Computed values

We ran GGA-PBEsol on dilute-limit Ge incorporation in orthorhombic HfTa5Mo6 (Immm, no. 71) and found that its heat of solution of Ge is -0.64 eV, its heat of solution of Ge at saturation is 1.51 eV and its change of volume by one atom of Ge is 0.3 Å³.